DFT-r2SCAN run on tin interstitial in amorphous Ti₃₈B₂₅N₃₇, initial guess: largest voids, structure relaxed, mean across sites (remark: a learned potential made the glass) finished: Bader charge of Sn at its equilibrium site = 0.22 e, Bader volume of Sn at its equilibrium site = 21.3 Å³, magnetic moment of Sn at rest = 0 μ_B, separation of the tin atom from its closest neighbor in the relaxed state = 2.24 Å
DFT-r2SCAN run on tin interstitial in amorphous Zr₂Al₂O₇, charge state +4, averaged over the lowest-energy site in each cell (remark: a learned potential made the glass) finished: Sn Bader charge = 2.60 e, M_tot = 0.0 μ_B